r²SCAN run on hexagonal Mg₃PN₃ in P6₃/mmc, #194, on the lattice of Mg3BN3 finished: calculated band gap = 0.00 eV
PBEsol run on cubic Zn₄CoY in F4̄3m, #216, at 2.5 GPa finished: mean electron effective mass = 0.86 electron masses
r²SCAN run on RbLaSe2 in R-3m, on the lattice of RbLaS2 finished: mean electron effective mass = 0.55 electron masses
WC run on orthorhombic Zn₃Cd₂S₂Se₃ in Imm2, #44 finished: volume = 23.6 Å³ per atom
PET-OMat-S (machine-learned potential) run on orthorhombic La₂S₂Te in Immm, #71 finished: volume = 36.2 Å³ per atom
r2SCANh run on monoclinic GeS₂ in P2₁/c, #14 finished: calculated band gap = 3.57 eV [experiment: GeS2 (amorphous, glass): optical gap 3.2 eV (approximate)]
r2SCAN+rVV10 run on monoclinic SnGeTe₃ in P2₁/c, #14 finished: density = 5.685 g/cm³, mean distance to the nearest neighbour = 2.674 Å, lattice constant a = 7.919 Å, lattice constant b = 11.05 Å, lattice constant c = 7.945 Å, β of the conventional cell = 105.3 °
LDA run on Ta4CoNi3Si4 in Pmm2 finished: density of states within about 0.4 eV of the Fermi level = 0.444 states/eV per atom
MACE-MPA-0 (machine-learned potential) run on Al2InAs3 in Cmc21, -0.75% uniaxial strain along [001] finished: volume = 25.2 Å³ per atom
PET-OMat-S (machine-learned potential) run on Co2Pt5Pd3Si5 in R3m (remark: without LO-TO splitting) finished: highest zone-center phonon frequency = 415 cm⁻¹
LDA run on monoclinic Ga₄TeSe₃ in Cm, #8 (remark: doubtful: it includes the strain energy of another functional's geometry) finished: energy relative to the Pm order = -1.834 meV/atom
HSE06 run on tetragonal Al₂InVSr₂S₈ in P4̄2m, #111 finished: net magnetic moment = 0.14 μB per atom
HSE06 run on monoclinic HgSn₂Pb₂S₅ in Cm, #8, +1% biaxial strain in the (001) plane finished: volume = 26.3 Å³ per atom
r²SCAN run on G-phase Al₁₂Mn, +1.5% uniaxial strain along [111] finished: volume = 15.8 Å³ per atom
HSE12 run on tetragonal Pt₉FeCr₂ in P4/mmm, #123 finished: net magnetic moment = 1.14 μB per atom
PBEsol run on tetragonal Zn₂Mg₂SeTe₃ in P4̄m2, #115 finished: calculated smallest direct gap = 1.578 eV